First-principles data

PBEsol ΔSCF on r²SCAN+rVV10 geometries run on silanol-terminated SiO2 (α-cristobalite, (101) face) with 4.9 single ≡Si–OH sites per nm², surface O atom (bonded to H and Si, and to Mo of the adsorbate; level with the adsorbate-free surface's top heavy atom) beside the adsorbed product of the step O-MoCl2(OH)2* + H2O → O-MoCl(OH)3* + HCl (earlier: MoCl5 binds at O-H and loses Cl as HCl, then H2O replaces the grafted group's Cl with OH, releasing HCl (twice)), coverage 0.61 per nm² (remark: its lab check passed, but had no case like this; the product may have lower forms) finished: O 1s binding energy (referenced to the vacuum level of the adsorbate-free surface, calibrated to one measured line) = 538.91 eV, ΔBE(O 1s) vs. the substrate peak = 0.96 eV
HSE06 ΔSCF on r²SCAN+rVV10 geometries run on hydroxylated α-Al2O3(0001), with 5.1 terminal OH and 5.1 bridging OH per nm², surface O atom (bonded to 3 Al; 2.4 Å below the surface's top heavy atom; one of 14 alike) finished: vacuum-referenced O 1s core-level binding energy calibrated against one experimental peak = 536.24 eV, ΔBE(O 1s) vs. the substrate peak = -0.25 eV
HSE06 ΔSCF on r²SCAN+rVV10 geometries run on hydroxylated m-HfO2(-111) slab with 2.3 singly coordinated and 2.3 bridge-bonded OH groups per nm² of surface, O atom (bonded to Ru, and to Hf of the surface; one of 2 alike) of intact adsorbed RuO4, coverage 0.76 per nm² (remark: its lab check passed, but had no case like this; less sure, as electrons probably drifted into a level that the hole pulls down) finished: O 1s binding energy (referenced to the vacuum level of the adsorbate-free surface, calibrated to one measured line) = 535.74 eV, ΔBE(O 1s) vs. the substrate peak = 0.55 eV
HSE06 ΔSCF on r²SCAN+rVV10 geometries run on bare amorphous InGaZnO4, surface O atom (bonded to 3 Zn, and to Si of the adsorbate; 1.6 Å below the adsorbate-free surface's top heavy atom) beside intact adsorbed SiHCl3, coverage 0.86 per nm² (remark: its lab check passed, but had no case like this; one small patch, and a learned potential made the glass; partly dissociated, with a bond stretched by over 18%; at best metastable, as a reacted form is lower) finished: O 1s binding energy (referenced to the vacuum level of the adsorbate-free surface, calibrated to one measured line) = 537.66 eV, ΔBE(O 1s) vs. the substrate peak = 1.61 eV